HfTi2N [Cmmm], Si substituting for Ti, 1 in 18 | HSEsol | density of electronic states g(E) within roughly 0.4 eV on either side of the Fermi level: 0.356 states/eV per atom
monoclinic Sc<sub>2</sub>Zr<sub>2</sub>SeS<sub>5</sub> [Pm, no. 6] | SevenNet-0 (machine-learned potential) | bulk modulus K: 34 GPa
trigonal Zr<sub>3</sub>Mn<sub>8</sub>Ga [P3m1, no. 156], neutral zirconium-site vacancy (next to 12 Mn and 4 Zr), 36 atoms/cell | HSE06 | density of electronic states g(E) within roughly 0.4 eV on either side of the Fermi level: 0.449 states/eV per atom | spin polarization near the Fermi level: -19.49 %
Hf3TiO8 [P-43m], F substituting for O (3-fold site), 1 in 16 | TM (remark: doubtful: it includes the strain energy of another functional's geometry) | energy of substitution: 0.83 eV
hexagonal Zr<sub>5</sub>RuSb<sub>3</sub> [P6<sub>3</sub>/mcm, no. 193] | optB88-vdW | density of electronic states g(E) within roughly 0.4 eV on either side of the Fermi level: 0.783 states/eV per atom
Zr2Ir6B [Fm-3m], (111) surface, 4.6 Å film | HSE06 | calculated band gap E<sub>g</sub>: 0.00 eV
trigonal Cd<sub>3</sub>Hg<sub>3</sub>S<sub>4</sub>Se<sub>2</sub> [P3m1, no. 156] | r2SCANh (remark: doubtful) | calculated widest band gap in the vicinity of the Fermi level: 0.690 eV
BaSrRhO3 [C2/m], (100) surface, 13.0 Å film | r2SCAN | density of electronic states g(E) within roughly 0.2 eV on either side of the Fermi level: 0.360 states/eV per atom
rhombohedral ScIn<sub>3</sub>GaN<sub>5</sub> [R3m, no. 160], neutral nitrogen-site vacancy (next to 3 In and 1 Sc), 30 atoms/cell | PBEsol (remark: doubtful: the moment doesn't fit the electron count, so bands are partly filled on this k-mesh) | net μ<sub>spin</sub> per cell: 0.875 μB | maximum site-projected spin moment: 0.078 μB
MnNi2Al3 [P4/mmm], (110) surface, 4.0 Å film | HSE06 (remark: doubtful: it includes the strain energy of another functional's geometry) | surface energy per unit area: 1.54 J/m²
Hf2ZrIr9 [P4/mmm], Pd substituting for Ir (site 3 of 4), 11.1% Pd | PBEsol | density of electronic states g(E) within roughly 0.4 eV on either side of the Fermi level: 0.691 states/eV per atom
Ni12P5 [P-1], neutral Ni vacancy (12-fold site), 34-atom cell, P-rich | r2SCAN | formation energy: -0.22 eV
tetragonal BeHg<sub>4</sub>Se<sub>5</sub> [I-4, no. 82] | HSE06 | calculated widest band gap in the vicinity of the Fermi level: 0.645 eV | calculated electronic gap between occupied and empty levels: 0.645 eV
Pd2GeSi [P21], (100) surface, 9.8 Å film | LDA (remark: doubtful: it includes the strain energy of another functional's geometry) | surface energy per unit area: 0.94 J/m²
orthorhombic Ru<sub>3</sub>Ga<sub>2</sub>Al(010) slab [Cmmm, no. 65], film thickness 12.7 Å | LDA (remark: doubtful: it includes the strain energy of another functional's geometry) | surface energy per unit area: 2.20 J/m²
monoclinic MgAlGaO<sub>4</sub> [Cm, no. 8] | r2SCAN | average volume per atom: 9.8 Å3/atom